Computed values

## Ge(110):Cl, reaction SiH4(g) + Cl* → SiH3* + HCl(g) (exchange with a surface group; the two bonds swap partners) at a surface Ge atom, 1.36 nm² cell
HSE06-D3(BJ)//r2SCAN+rVV10 results
remark: not checked against measurements; includes the strain of a crowded layer
adsorption energy before reaction (negative if bound): -0.17 eV
reaction energy from separated reactants to separated products: 0.03 eV

## (101) face of α-cristobalite (SiO2) bearing 4.9 single silanols (≡Si–OH) per square nanometre, reaction Zr-O-H* + GaMe3 → Zr-O-GaMe2* + CH4 (next cycle's ligand exchange; following O-H* + ZrCl4 → O-ZrCl3* + HCl and then O-ZrCl3* + H2O → O-ZrCl2(OH)* + HCl and then O-ZrCl2(OH)* + H2O → O-ZrCl(OH)2* + HCl and then O-ZrCl(OH)2* + H2O → O-Zr(OH)3* + HCl; the grafted Zr is bonded to one O and one OH of the surface), 1.63 nm² cell
RPBE//r2SCAN+rVV10 results
remark: not checked against measurements
reactant adsorption energy (negative if bound): 0.14 eV
reaction energy from separated reactants to separated products: -0.66 eV
net energy change from isolated reactants to isolated products at the most favorable site examined: -1.09 eV
E(adsorbed products before desorption) − E(separated reactants): -0.64 eV
energy change on desorption of the product molecule (adsorbed → gas): -0.02 eV

## hydrogen-passivated Si(100)-2×1 surface with one H bonded to each dimer Si atom, reaction Si-H* + SiH3Me → Si-SiH2Me* + H2 (ligand exchange on a hydrogen-ended surface), 1.18 nm² cell
RPBE//r2SCAN+rVV10 results
remark: not checked against measurements
reactant adsorption energy (negative if bound): 0.17 eV
reaction energy from separated reactants to separated products: 0.11 eV

## hydroxylated Al2O3(0001) of the α phase, with 15.3 bridging OH groups per nm², reaction O-H* + GeMe4 → O-GeMe3* + CH4 (first ligand exchange), 1.37 nm² cell
RPBE//r2SCAN+rVV10 results
remark: not checked against measurements
reactant adsorption energy (negative if bound): 0.27 eV
reaction energy from separated reactants to separated products: 1.53 eV
net energy change from isolated reactants to isolated products at the most favorable site examined: 0.33 eV
E(adsorbed products before desorption) − E(separated reactants): 1.66 eV
energy change on desorption of the product molecule (adsorbed → gas): -0.14 eV

## β-Si3N4(0001) with surface Si-H and NH densities of 6.0 and 6.0 nm⁻², etch step (*N)2(*NH)SiH + HCl(g) → (*N)(*NH)SiHCl + *NH (HCl breaking the Si-N back bond (to *N)), 1.50 nm² cell
HSE06-D3(BJ)//r2SCAN+rVV10 with a ωB97M-V cluster correction results
remark: not checked against measurements
reactant adsorption energy (negative if bound): -0.29 eV
energy change on forming the product from the separated reactants: 0.88 eV

## AlN(10-10), outermost Al atoms each bonded to one OH, outermost N atoms each bonded to one H, reaction O-H* + InMe3 → O-InMe2* + CH4 (first ligand exchange), 0.93 nm² cell
RPBE//r2SCAN+rVV10 results
remark: not checked against measurements
adsorption energy before reaction (negative if bound): 0.14 eV
reaction energy from separated reactants to separated products: -1.05 eV
energy of reaction from isolated reactants to adsorbed products, before any product desorbs: -0.95 eV
energy needed to release the adsorbed product into the gas phase: -0.10 eV

## hydroxylated monoclinic HfO2(-111), with 2.3 terminal OH, 2.3 bridging OH and 2.3 H2O per nm², reaction O-H* + SiH2(NEt2)2 → O-SiH2(NEt2)* + HNEt2 (first ligand exchange), 1.31 nm² cell
RPBE//r2SCAN+rVV10 results
remark: not checked against measurements
adsorption energy before reaction (negative if bound): 0.57 eV
reaction energy for the lowest-energy site found, between separated reactants and separated products: 0.10 eV

## clean (110)-oriented GaSb surface, reaction Zn(CH3)2(g) → ZnCH3* + CH3* (dissociative adsorption; ZnCH3 goes to the Sb atom and CH3 to the Ga atom) at two bonded surface atoms (bare Ga and bare Sb), 1.58 nm² cell
ωB97M-V//r2SCAN+rVV10 results
remark: not checked against measurements
adsorption energy before reaction (negative if bound): -0.77 eV
E(product) − E(separated reactants): -1.29 eV